At the DFT-r2SCAN level, Ni3Sb [P-4m2] shows a K0 of 65 GPa.
At the DFT-r2SCAN level, the LaAg4Sc3S8(11-20) surface [P3m1] shows a specific surface energy of 0.56 J/m^2.
At the DFT-r2SCAN level, the (207) surface of CuInPb2 [P4/nmm] shows a specific surface energy of 0.37 J/m^2.
At the DFT-r2SCAN level, Rb4W4O13 [P4/mmm] shows an average volume per atom of 13.7 Å^3/atom.
According to r2SCAN+U, Ti8Nb3SbO26 [P2/m] has an average volume per atom of 12.8 Å^3/atom.
At the DFT-r2SCAN level, Hf7B10N2 [R-3m] shows a shear modulus of 233 GPa and a Young modulus of 539 GPa.
According to r2SCAN+D4, the (100) surface of Te3S2O15 [C2/c] has an E_vac − E_VBM of 9.69 eV.
According to r2SCAN+U, Ba2NiPtO6 [Fm-3m] has a maximum on-site magnetic moment of 1.74 μB, a saturation magnetisation μ_0M_s of 0.36 T, a magnitude of the spin polarisation of the Fermi-level density of states of 100 % and an energy of the lowest non-ferromagnetic order relative to the ferromagnetic state of 23 meV per magnetic atom.